DFT results

Pt on CdSe(000-1)
functional: DFT-r2SCAN
interfacial energy γ: 0.778 J/m2

Y3Si5 on In2AsP(110)
functional: DFT-r2SCAN
interfacial energy γ: -0.171 J/m2

GdSi/GaP(110) interface
functional: DFT-r2SCAN
interfacial energy γ: -0.541 J/m2

Ni2Ge/GaAs(110) interface
functional: DFT-r2SCAN
interfacial energy γ: 1.03 J/m2

HfC/ZnS(110) interface
functional: DFT-r2SCAN
interfacial energy γ: 0.417 J/m2

NiAs/BeTe(110) interface
functional: DFT-r2SCAN
interfacial energy γ: 1.09 J/m2

Mo3Si/Si(001) interface
functional: DFT-r2SCAN
interfacial energy γ: 1.53 J/m2

PtGe/Si(111) interface
functional: DFT-r2SCAN
interfacial energy γ: 0.0775 J/m2

Zr on CdS(0001)
functional: DFT-r2SCAN
interfacial energy γ: -1.98 J/m2

Ti5Si3/InP(001) interface
functional: DFT-r2SCAN
interfacial energy γ: 0.0866 J/m2

WSi2/CdSe(000-1) interface
functional: DFT-r2SCAN
interfacial energy γ: 1.88 J/m2

α-FeSi2 on ZnS(110)
functional: DFT-r2SCAN
interfacial energy γ: 1.86 J/m2

Gd/BAs(001) interface
functional: DFT-r2SCAN
interfacial energy γ: -2.10 J/m2

ZrSi2 on CdS(0001)
functional: DFT-r2SCAN
interfacial energy γ: -0.917 J/m2

PtSi/CdSe(000-1) interface
functional: DFT-r2SCAN
interfacial energy γ: 0.766 J/m2

Ir on CdZnTe2(110)
functional: DFT-r2SCAN
interfacial energy γ: 1.43 J/m2

Er/ZnSe(001) interface
functional: DFT-r2SCAN
interfacial energy γ: -2.96 J/m2

PdSi/InP(110) interface
functional: DFT-r2SCAN
interfacial energy γ: 0.752 J/m2

Nb/ZnS(110) interface
functional: DFT-r2SCAN
interfacial energy γ: 0.144 J/m2

Ru/Si(111) interface
functional: DFT-r2SCAN
interfacial energy γ: -0.343 J/m2

Y3Ge5 on ZnSe(001)
functional: DFT-r2SCAN
interfacial energy γ: -0.961 J/m2

Ti/CdSe(0001) interface
functional: DFT-r2SCAN
interfacial energy γ: -0.971 J/m2

NiSi on BeTe(001)
functional: DFT-r2SCAN
interfacial energy γ: 1.63 J/m2

Sc/Ge(001) interface
functional: DFT-r2SCAN
interfacial energy γ: -3.70 J/m2

Ca on Ge(110)
functional: DFT-r2SCAN
interfacial energy γ: -2.34 J/m2

Ba/Cd2SeTe(001) interface
functional: DFT-r2SCAN
interfacial energy γ: -4.68 J/m2

PdSi/Si(110) interface
functional: DFT-r2SCAN
interfacial energy γ: 0.988 J/m2

NiSi/GaAs(110) interface
functional: DFT-r2SCAN
interfacial energy γ: 1.26 J/m2

WGe2/Si(111) interface
functional: DFT-r2SCAN
interfacial energy γ: 0.998 J/m2

Pd on CdSe(0001)
functional: DFT-r2SCAN
interfacial energy γ: 0.341 J/m2

NiAl/CdSe(10-10) interface
functional: DFT-r2SCAN
interfacial energy γ: 1.27 J/m2

Os/InAs(110) interface
functional: DFT-r2SCAN
interfacial energy γ: 1.76 J/m2